Calculated properties

r2SCAN predicts that V3Se4 (space group P63/m) has a calculated band gap of 0.00 eV.
r2SCAN predicts that In2NbO5 (space group Pc) has a net moment of 0.00 μB/atom.
HSE06 gives Mg3Sb4S9 (space group C2/m) a calculated least direct gap of 1.42 eV.
r2SCAN predicts that Y3Sc4Rh6B8 (space group P6/mmm) has a density of 6.68 g/cm³, an energy above competing phases of 77 meV/atom, a cohesive energy of 6.07 eV/atom and a states at Fermi level of 0.33 per eV per atom.
r²SCAN+rVV10 predicts that ZnPtS2 (space group P-4m2) has a volume of 18.9 Å³/atom.
r2SCAN predicts that hexagonal KCN (potassium cyanide) (space group P6₃mc) has a net moment of 0.00 μB/atom.
HSE06 predicts that CoSiO4 (space group I-4) has a calculated band gap of 2.51 eV.
r2SCAN gives cubic Mg₂O (space group Fd3̄m) a volume of 13.4 Å³/atom.
r2SCAN predicts that tetragonal AgMn₂ (space group I4/mmm) has a net moment of 0.00 μB/atom.
r2SCAN predicts that hexagonal ZnCd₂Cu₄Ni₃Hf₂ (space group P6₃mc) has a density of 10.70 g/cm³, an energy above competing phases of 13 meV/atom, a cohesive energy of 4.07 eV/atom and a states at Fermi level of 0.34 per eV per atom.
r2SCAN predicts that monoclinic GaSrS₃ (space group C2) has a density of 3.52 g/cm³, an energy above competing phases of 33 meV/atom and a cohesive energy of 4.12 eV/atom.
r2SCAN gives monoclinic MnSi₂ (manganese disilicide) (space group C2/m) a largest atomic moment of 0.66 μB, a magnetisation of 0.00 T, a size of the spin polarisation at Fermi level of 0.00 % and a lead of parallel spins over the best other order of -17.5 meV per magnetic atom.
r²SCAN+rVV10 predicts that triclinic TiGeMoS₄ (space group P1) has a density of 4.28 g/cm³, an energy above competing phases of 83 meV/atom, a cohesive energy of 4.89 eV/atom and a states at Fermi level of 0.20 per eV per atom.
r²SCAN+U gives Cu3NiO5 (space group P-1) a density of 5.73 g/cm³ and an energy above competing phases of 33 meV/atom.
r²SCAN+rVV10 predicts that Zn3NiS5 (space group P-6m2) has a net moment of 0.00 μB/atom.
r2SCAN predicts that orthorhombic ScSi₃N₅ (space group Pnma) has a net moment of 0.00 μB/atom.
r²SCAN+U+rVV10 predicts that monoclinic FeGeF₇ (space group P2₁/c) has a largest atomic moment of 4.06 μB, a magnetisation of 0.00 T and a lead of parallel spins over the best other order of -91 meV per magnetic atom.
rev-vdW-DF2 gives monoclinic Si₈C₃F₂₂ (space group C2) a net moment of 0.00 μB/atom.
r2SCAN predicts that LaAgFe2O6 (space group R32) has a largest atomic moment of 3.16 μB, a magnetisation of 0.84 T, a size of the spin polarisation at Fermi level of 16 % and a lead of parallel spins over the best other order of 33 meV per magnetic atom.
r²SCAN+rVV10 predicts that Al2SnAs2 (space group Pmn21) has a density of 4.31 g/cm³, an energy above competing phases of 80 meV/atom, a cohesive energy of 3.82 eV/atom and a states at Fermi level of 0.04 per eV per atom.
r²SCAN+rVV10 predicts that trigonal RhSbTeO₆ (space group P31c) has an energy of formation of -1.17 eV/atom.
r2SCAN gives a (100)-oriented surface of cubic CoZr₆Hf₂₀C₂₇ (space group Fm3̄m) (nonmagnetic calculation) a surface energy of 1.77 J/m2.
r2SCAN predicts that PtAl4Ge (space group I41/amd) (no spin) has a volume of 17.8 Å³/atom.
r²SCAN+rVV10 predicts that tetragonal SnBaK₂Te₄ (space group I4̄2m) has a volume of 36.8 Å³/atom.